crystal & space group & functional & electronic density of states near the Fermi level (within about 0.2 eV) [states/eV per atom] & average v_F [10⁵ m/s] \\
\hline
rock-salt titanium mononitride & Fm-3m & LDA & 0.407 & 7.245 \\